Calculated properties

r²SCAN+rVV10 gives the 119Sn nuclear gamma resonance (NGR) spectrum of RbSnSbI6 (P312) a Sn IS vs. CaSnO3 or SnO2 of 4.08 mm/s, a ΔE_Q(Sn) of 0.01 mm/s, a V_zz(Sn) of -0.155 ×10²¹ V/m² and an EFG asymmetry parameter η at the Sn site of 0.00.